Co3NiSi8 [Pm-3m], dilute S dopant | r2SCAN | sulfur heat of solution 0.83 eV | solution energy of S at the solubility limit 1.82 eV | change in supercell volume due to one S atom 1.0 Å³